FePd8 (I4/mmm) by r2SCAN meta-GGA -> B_0 186 GPa
ordered Ga0.5Al0.5Sb (P-4m2, #115) by r2SCAN meta-GGA -> B_0 55 GPa
L10 GaMn by r2SCAN meta-GGA -> B_0 100 GPa
Mg4Ni (I4/m) by r2SCAN+rVV10 -> B_0 52 GPa
MnO3Zn (R-3, #148) by r2SCAN+rVV10 -> B_0 202 GPa
tristrontium silicate (Sr3SiO5) (I4/mcm, #140) by r2SCAN meta-GGA -> B_0 95 GPa
HfNZr (P3m1, #156) by r2SCAN meta-GGA -> B_0 163 GPa
ordered GeTe0.875S0.125 (R3m, #160) by r2SCAN+rVV10 -> B_0 37 GPa
La3FeO6 (Cmc21) by r2SCAN meta-GGA -> B_0 123 GPa
GaSc2Sn3 (I4_1/amd, #141) by r2SCAN meta-GGA -> B_0 72 GPa
TlBaAg2Te4 (I4mm) by r2SCAN+rVV10 -> B_0 37 GPa
Th6PtC4 (C2/m) by r2SCAN+rVV10 -> B_0 103 GPa
BaCaMgAs2 (Cmc21) by r2SCAN+rVV10 -> B_0 45 GPa
AlGe2U (P4/mmm, #123) by r2SCAN meta-GGA -> B_0 91 GPa
N4SiTa3 (Pm-3m, #221) by r2SCAN meta-GGA -> B_0 295 GPa
Ba3O7Zr2 (I4/mmm, #139) by r2SCAN meta-GGA -> B_0 130 GPa
BaMgTe2 (Pnma, #62) by r2SCAN+rVV10 -> B_0 31 GPa
RuSc2Si2 (C2/m, #12) by r2SCAN meta-GGA -> B_0 129 GPa
Pt2Th (I4/mmm, #139) by r2SCAN meta-GGA -> B_0 159 GPa
Cu2Se3SnTeZn (P1, #1) by r2SCAN meta-GGA -> B_0 60 GPa
TaRhP (Pnma) by r2SCAN meta-GGA -> B_0 259 GPa
AgF6U (P4_2/mcm, #132) by r2SCAN+U -> B_0 39 GPa
spinel nickel germanate by r2SCAN+U+rVV10 -> B_0 213 GPa; vs experiment: bulk modulus 203 GPa
Cu2S2Se2SnZn (Fmm2, #42) by r2SCAN meta-GGA -> B_0 70 GPa
C3In2N6 (R-3c, #167) by r2SCAN+rVV10 -> B_0 81 GPa
OsSbSe (P21/c) by r2SCAN+rVV10 -> B_0 152 GPa
Tl2BiSbTe4 (P2/m) by r2SCAN+rVV10 -> B_0 35 GPa
Li2NiO3 (C2/m) by r2SCAN+U -> B_0 134 GPa
Pd4Sn3Sr2 (P-62m, #189) by r2SCAN meta-GGA -> B_0 74 GPa
O1-nickel dioxide (P-3m1, #164) by r2SCAN+U+rVV10 -> B_0 85 GPa
IrSc4Te (Pnma, #62) by r2SCAN+rVV10 -> B_0 81 GPa
chalcopyrite cadmium germanium phosphide (I-42d, #122) by r2SCAN meta-GGA -> B_0 74 GPa